{"compound": "fluorinated anatase TiO2(101), with 10.3 F per nm²", "system": "top Ti atom (originally bonded to 4 O and 2 F) carrying 1 acac (the surface has 1 F fewer), 1.16 nm² cell", "method": "r2SCAN+rVV10", "Ti Bader charge [e]": 2.38, "total Bader charge of the ligands [e]": -0.36, "outward displacement Δz of the titanium atom [angstrom]": 0.22, "minimum Ti-surface bond length [angstrom]": 1.91, "residual coordination number of the Ti atom to the surface": 5}
{"compound": "Si(100)-(2×1), with one OH and one H on each dimer, and every OH on the same side of the row", "system": "band of the rock of CH3 bonded to Si (the highest in wavenumber of 3 such; 3 modes per cell) at the reacting site after the step O-H* + SiMe3(NMe2) → O-SiMe3* + HNMe2, 1.2 nm² cell", "method": "DFT-PBEsol", "remark": "not checked against measurements; the product may have lower forms", "per-cell infrared absorption intensity for light polarized normal to the surface [km/mol]": 68}